Simulation summary

## BiTeCl/WSe2 heterobilayer
r2SCAN+rVV10 with HSE06 band edges results
remark: unreliable, as it has next to no gap
band offset CBM(top layer) − CBM(bottom layer): -2.269 eV

## CoPd4Pt3 in C2/m, monoclinic
r²SCAN results
⟨q_Bader⟩(Co): 0.63 e
⟨q_Bader⟩(Pd): 0.00 e
⟨q_Bader⟩(Pt): -0.22 e

## TiGeTe6 in C2/m, monoclinic, F-on-Te substitution, lattice site 4i, frac. coords [0.35, 0, 0.98]
HSE06 results
remark: further charges may be stable
(+/-) thermodynamic transition level above the valence band edge: 0.37 eV
(+/-) thermodynamic transition level below the conduction band edge: 0.19 eV

## Hf4AuC2As in P-6m2, hexagonal
r²SCAN results
principal EFG component V_zz at the Au site: -39.5 ×10²¹ V/m²
(V_xx − V_yy)/V_zz at the Au site: 0.00
magnitude of the Au quadrupole coupling constant: 522 MHz
highest NQR transition frequency for Au: 261 MHz
principal EFG component V_zz at the C site: 0.01 ×10²¹ V/m²

## La6IrBr10 in P-1
r2SCAN+rVV10 results
electron effective mass m*: 23.00 m_0

## InGa2N3 in Cmc2_1, orthorhombic
r²SCAN results
remark: signs depend on the cell's orientation
SHG coefficient d31: -0.44 pm/V

## Ca8GaGe2 in C2/m, monoclinic
r²SCAN results
principal EFG component V_zz at the Ga site: 5.08 ×10²¹ V/m²
(V_xx − V_yy)/V_zz at the Ga site: 0.74
magnitude of the Ga quadrupole coupling constant: 21.0 MHz
highest NQR transition frequency for Ga: 11.4 MHz
principal EFG component V_zz at the Ge site: 1.72 ×10²¹ V/m²
(V_xx − V_yy)/V_zz at the Ge site: 0.88

## Ca3Ti2O7 in Cmc21, Nb on Ti's site
DD-RSH-CAM results
remark: further charges may be stable
(+/0) thermodynamic transition level below the conduction band edge: 0.43 eV

## TiMnGa in P6_3/mmc, hexagonal
r2SCAN + SOC results
magneto-crystalline anisotropy energy density K_MCA: -0.079 MJ/m³
E_MAE: -0.022 meV per magnetic atom

## SnS(100) covered by Cu(111)
r2SCAN+rVV10 with HSE06 band edges results
remark: this method failed a lab check: a barrier's change between two metals on one substrate
Schottky barrier to the conduction band: 0.31 eV

## Zn2SiO4 in I-42m
r²SCAN results
remark: signs depend on the cell's orientation
SHG coefficient d14: -0.06 pm/V

## NbP(001)/rhombohedral BaTiO3(11-20)
r2SCAN+rVV10 results
remark: this method failed a lab check: work of separation
W_sep: 0.70 J/m2